DFT results

Al replacing Si (Al_{Si}) in 4H-SiC (charge-state-specific ground-state geometry) was studied in r2SCAN (remark: not checked against measurements), where its relaxation volume in charge state 0 equals 3.5 Å3, its rate of change of formation energy with (001) in-plane biaxial tensile strain at charge 0 equals -60 meV/%, its minimum ∂E_form/∂ε over orientations, uniaxial tension along [100] with lateral relaxation, charge state 0 equals -70 meV/% and its maximum ∂E_form/∂ε over orientations, uniaxial tension along [100] with lateral relaxation, charge state 0 equals -1 meV/%.

Within transition-state theory on r2SCAN+rVV10, tetrakis(ethylmethylamido)hafnium adsorbed on a full inhibitor layer of bis(dimethylamino)dimethylsilane (bound by SiMe2(NMe2)2 → SiC4H12N* + C2H6N*; 1.3 per nm²), less one molecule per cell, on bare W(110) (1.48 nm² cell) (remark: not checked against measurements; with estimated vibrations) is found to have an E_a(molecular desorption, 250 °C) in the Arrhenius rate law of 2.38 eV, a log10(A_des / s⁻¹) for molecular desorption at 250 °C of 24.1, a log10 of the rate coefficient for molecular desorption in s⁻¹ at 150 °C of -4.3, a log10 of the rate coefficient for molecular desorption in s⁻¹ at 250 °C of 1.2 and a log10 of the rate coefficient for molecular desorption in s⁻¹ at 350 °C of 4.9.

The etch step (*N)2SiF2 + H2O(g) → (*N)SiF2(OH) + *NH (H2O breaking the Si-N back bond; once the site has reacted with 1 HF; the site also has a dative bond to *NH2) on Si3N4(0001) (β phase) covered by NH2 at 6.0 per nm² and NH at 6.0 per nm² (in-plane supercell area: 1.50 nm2) was studied in HSE06-D3(BJ)//r2SCAN+rVV10 (remark: r2SCAN+rVV10 missed its lab check on barriers; a higher saddle may lie on the way), where its activation energy from the adsorbed state equals 1.09 eV, its apparent activation barrier relative to the separated reactants equals 0.54 eV and its energy barrier for the back reaction equals 1.08 eV.

Within r2SCAN+rVV10, a C atom (in C4H12NSi; bonded to 3 H and N; one of 2 alike) of the adsorbed product of the step SiMe2(NMe2)2 → SiMe2(NMe2)* + NMe2* on bare, unpassivated (100) TiN (θ = 0.86 nm⁻²) (remark: the product may have lower forms) is found to have a smallest bonded C–H distance of 1.09 Å, a maximum C–H bond length of 1.10 Å, an internuclear distance of the carbon-nitrogen bond of 1.47 Å and a vertical distance above the highest heavy atom of the adsorbate-free surface of 2.8 Å.

A Ga atom (bonded to 4 O; 3.88 Å from the defect) at an O vacancy holding two H (charge 0; as two H on metals; the missing O was bonded to 3 In; nearest metals In at 2.1 Å, In at 2.1 Å, In at 2.1 Å, Ga at 3.2 Å and Zn at 3.7 Å) in amorphous 1:2:1 indium-gallium-zinc oxide was studied in r2SCAN (remark: not checked against measurements; a learned potential made the glass; with the core hole its sign may differ), where its initial-state Ga 1s core-level binding energy shift relative to the Ga average in the defect-free film equals 0.00 eV and its initial-state ΔBE(Ga 1s) vs. the same atom without the defect equals 0.03 eV.

Within r2SCAN + T-matrix and Boltzmann transport, interstitial F (F_{i}) in cubic BAs (F-43m, No. 216) (charge state -1, free-carrier scattering neglected) (remark: this method missed its lab check on dopants that give free carriers) is found to have a phonon thermal conductivity at 300 K and a defect density of 1 × 10¹⁷ cm⁻³ of 1440 W/(m·K), a phononic thermal conductivity at 300 K with 1 × 10¹⁸ defects per cubic centimeter of 1350 W/(m·K), a lattice heat conductivity for 1 × 10¹⁹ defects per cubic centimeter at 300 K of 873 W/(m·K), a lattice thermal conductivity κ_L (300 K, 1e20 defects/cm³) of 286 W/(m·K) and a lattice thermal conductivity (LTC) with 1 × 10^21 defects/cm^3 at T = 300 K of 92.3 W/(m·K).

polar orthorhombic (Pca21) ZrO2 with La on 6.25% of the cation sites and compensating vacancies on 1.56% of the O sites (single-domain (111) epitaxial film at 0% in-plane biaxial strain, single Zr30La2O63 SQS, 1 ∥ long axis, 3 ∥ polarization defined relative to the fluorite phase) was studied in r2SCAN+rVV10, where its electronic (clamped-ion) part of the piezoelectric coefficient e33 equals 0.61 C/m², its e33, ionic part equals -2.24 C/m² and its C33 at fixed internal atomic coordinates equals 408 GPa.

Within RPBE//r2SCAN+rVV10, the reaction Al* + 3 F* + 2 HCOOH(g) → Al vacancy + AlF(HCOO)2(g) + 2 HF(g) at a top Al atom (originally bonded to 5 F) on amorphous-state AlF3 (in-plane supercell area: 1.39 nm2) (remark: r2SCAN+rVV10 missed its lab check on which materials etch; one site of one small amorphous model) is found to have a net reaction energy per atom removed of 2.54 eV.

HfNi4P2 (P42/mnm) (r2SCAN structure) was studied in r2SCAN + spin-orbit coupling + Boltzmann transport with a constant mean free path (remark: the same calculation in r2SCAN missed its lab check), where its Hall carrier density at 295 K from the absolute value of the average Hall coefficient equals 11.1 ×10²² cm⁻³ and its μ_Hall/ℓ (T = 295 K, MFP ℓ in nm) equals 0.456 cm² V⁻¹ s⁻¹.

A Zn atom (bonded to 4 O at 1.96 to 2.01 Å) in amorphous In-Ga-Zn oxide (In:Ga:Zn = 2:1:3) (defect-free, quenched sample 1) was studied in LAK on r2SCAN geometries (remark: such values missed their lab check; a learned potential made the glass), where its ⁶⁷Zn NQCC (C_Q) equals -10.7 MHz.

A C atom (in C8H10O2Ru; bonded to 3 H and C; one of 2 alike) of the adsorbed product of the step Ru(dmbd)(CO)3 → Ru(dmbd)(CO)2* + CO* (dmbd = 2,3-dimethylbutadiene) on bare Co(0001) (coverage 1.19 per nm²) was studied in r2SCAN ΔSCF on r2SCAN+rVV10 geometries (remark: its lab check passed, but had no case like this; the product may have lower forms), where its C 1s binding energy (referenced to the Fermi level, calibrated to one measured line) equals 284.46 eV.

Within one-shot HSE06 on r2SCAN+rVV10 orbitals and geometries, a free-standing (101) film of 5 cation layers cut from tetragonal (P42/nmc) ZrO2 (indexed on a 3.6 × 3.6 × 5.2 Å cell, at +3% biaxial strain, bare) (remark: not checked against measurements; it may have no barrier to the lower form; only metastable; the k-mesh can miss a band edge) is found to have an EA (bulk band edge, mean of both faces) of 2.35 eV.

A Zn atom (bonded to 4 O; 3.31 Å from the defect) at an O vacancy (charge 0; the missing O was bonded to 2 Ga and 2 Zn; nearest metals Ga at 1.4 Å, Ga at 1.6 Å, Zn at 2.1 Å, Zn at 2.5 Å and Zn at 3.3 Å) in amorphous 1:3:6 indium-gallium-zinc oxide was studied in LAK on r2SCAN geometries (remark: such values missed their lab check; a learned potential made the glass), where its ⁶⁷Zn NQCC (C_Q) equals -17.1 MHz.

Within r2SCAN on HSE06 geometries, Zn on In's site in InGaZnO4 (P2/m) (Ga and Zn ordered in rows, charge +1, spin 1, on the In site with 6 O at a mean 2.19 Å, about Cs symmetry, nucleus: In with 6 O at 2.15 to 2.24 Å, 2.24 Å from the atom with the most spin, mean of 2 alike) (remark: the isotropic part lacks core polarization) is found to have an indium-115 isotropic HFC constant of -25.6 MHz and an axial hyperfine parameter b for indium-115 (with A∥ = a + 2b) of -0.59 MHz.

Within LAK + Landauer transport, the bcc Mo(110) / Al-terminated θ-CuAl2(110) junction (bottom layer named first, 15:5 surface-cell coincidence, residual strain ≤ 2.8%, close-packed rows at 2° to those of the preceding crystal) (remark: the same calculation in r2SCAN missed its lab check on sharp joins of pure metals; an idealized interface; may not be converged) is found to have a specific resistance (resistance × area) of 1.39 fΩ m², a ⟨R⟩ for electrons impinging from the bottom Mo lead of 63.3 %, a R̄ for electrons incident from the upper CuAl2 of 51.4 % and a specific Landauer conductance (per unit area) of 0.4141 ×10¹⁵ S/m².

SnHI⁺ formation from gas-phase SnHI2 (e⁻ + SnHI2 → SnHI⁺ + I + 2e⁻) was studied in PBE0-D3(BJ)//ωB97X-D3(BJ) (remark: not checked against measurements), where its thermodynamic threshold energy at 0 K equals 10.10 eV.